DFT results

At the r2SCAN+rVV10 level, a free-standing (110) film of 8 cation layers cut from monoclinic (P21/c) Hf0.5Zr0.5O2 (Hf and Zr in alternate planes, with 1 × (O added as a peroxide) on each face per 38 Å² cell) (remark: not checked against measurements) shows a mean cation Bader charge QB in cation layer 1 from the higher-vacuum-level side of 2.61 e, a mean cation Bader charge QB in cation layer 2 from the higher-vacuum-level side of 2.65 e, a mean cation Bader charge QB in cation layer 3 from the higher-vacuum-level side of 2.66 e, a mean cation Bader charge QB in cation layer 4 from the higher-vacuum-level side of 2.66 e, a mean cation Bader charge QB in cation layer 5 from the higher-vacuum-level side of 2.66 e and a mean cation Bader charge QB in cation layer 6 from the higher-vacuum-level side of 2.66 e.
According to r2SCAN+rVV10, the 6-cation-layer CeO2(100) slab (fluorite, Fm-3m) in vacuum (2 F in place of one O, substitution density 1 per 29 Å² on each surface) (remark: not checked against measurements) has a mean QTAIM charge of the cations in cation plane 1 from the surface (top and bottom averaged) of 2.42 e, a mean QTAIM charge of the cations in cation plane 2 from the surface (top and bottom averaged) of 2.38 e and a mean QTAIM charge of the cations in cation plane 3 from the surface (top and bottom averaged) of 2.38 e.